Simulation summary

PBEsol on HSE06 geometries predicts that interstitial Tc in diamond cubic Si in Fd-3m (charge 0, spin 1/2, about D2d symmetry, nucleus: Si with 4 Si at 2.35 to 2.36 Å, 4.52 Å from the atom with the most spin, mean of 8 alike) (remark: not a gapped ground state in this method; sensitive to the k-mesh) has a local spin population from Voronoi analysis of 0.007 electrons.